Simulation summary

β-Si₃N₄(0001) slab whose surface carries 6.0 F atoms and 6.0 NH species per nm², etch step (*N)SiF3 + Cl(g) → *N• + SiClF3(g) (Cl• breaking the last Si-N back bond, from the Si side; once the site has reacted with 2 HF), cell area 1.50 nm²
functional: r2SCAN+rVV10
remark: not checked against measurements
desorption energy of the gaseous product: 0.40 eV

antiparallel bilayer of CdI2-type ZnCl2 on HfS2 midway between AbC AcB and AbC BaC stacking, site order bottom to top, uppercase = anion, coherently strained layers
functional: HSE06-D3(BJ) on r2SCAN+rVV10 geometries
remark: not checked against measurements
electrostatic potential step (vacuum above minus below): 53.9 mV